Calculated properties

ωB97M-V//ωB97X-D3(BJ) predicts that CO⁺ formation by elimination of neutral CoH from gas-phase CoH(CO)⁺ (remark: not checked against measurements; the double hybrid and the other functionals disagree; a ground state's spin is unsure) has a dissociation energy at 0 K of 7.31 eV.